Rb3K3SrI8 [R-3m, rhombohedral] by r2SCAN+rVV10 → nearest neighbours (Sr–I) 3.30 Å, nearest neighbours (K–I) 3.50 Å, nearest neighbours (Rb–I) 3.63 Å
Tl3YBi2S6 [C2/m, monoclinic] by r2SCAN+rVV10 → nearest neighbours (Y–S) 2.76 Å, nearest neighbours (Bi–S) 2.83 Å, nearest neighbours (Tl–S) 3.17 Å